Calculated properties

SCAN+rVV10 gives the Hf3Se4 (010) surface (space group C2/m) (8.9 Å thick layer) a work function of 4.0 eV.
DFT (PBEsol) gives the (101) surface of Zr4CuAs (space group P4/mcc) (4.1 Å film) a work function of 3.7 eV.
MS2 gives the GeTe (110) surface (space group P4/m) (13.8 Å thick layer) a work function of 4.4 eV. Experiment gives GeTe (R3m) a work function of 4.8 eV (2e+20 carriers per cm³, p-type, from Al-Al2O3-GeTe junction, tunnelling).
optB88-vdW predicts that the Ti3Hf2Ge4 (010) surface (space group P2_1/c) (10.3 Å thick layer) has a work function of 3.7 eV.
r2SCAN meta-GGA predicts that a (10-10) film of Ta2Fe3Co (about 12 Å thick (on the ordered crystal's own axes), with Ru for the outermost Fe) (remark: doubtful) has a work function of 4.3 eV.
HSE06 hybrid DFT predicts that the VHfGe (100) surface (space group P4/nmm) (3.7 Å thick layer) has a work function of 3.9 eV.
r2SCAN meta-GGA predicts that the USb (001) surface (space group Fm-3m) (9.1 Å thick layer) has a work function of 3.6 eV.
SCAN+rVV10 gives the ZnTi6As2 (10-10) surface (space group P-62m) (5.9 Å thick layer) a work function of 4.0 eV.
HSE06+D3(BJ) predicts that a sheet of HfTe (space group P4/nmm) (3-layer slab) has a work function of 3.4 eV.
HSE06 hybrid DFT gives the Zr6C2O (010) surface (space group Pnnm) (5.6 Å thick layer) a work function of 2.9 eV.
r2SCAN meta-GGA predicts that a silicon-on-arsenic substitution (SiAs) (6-fold site) in a sheet of As2Se3 (dopant: Si, 6.25%) (remark: doubtful) has a work function of 4.5 eV.
r²SCAN+SOC gives the ZnAg2La (10-10) surface (space group R-3m) (7.9 Å thick layer) a work function of 3.3 eV.
MS-PBEl gives a sheet of Sn2TaSe6 (space group C2/m) (2-layer slab) a work function of 5.2 eV.
vdW-DF2 predicts that the (110) surface of Ti2CrZn (space group P4/mmm) (10.8 Å film) has a work function of 3.9 eV.
r²SCAN+D3(BJ)-ATM gives the (010) surface of Mo6Ag (space group Fmmm) (4.4 Å film) a work function of 4.4 eV.
r2SCAN meta-GGA gives the Cu3Au-type Ir3Ta (311) surface (7.0 Å thick layer) a work function of 4.7 eV.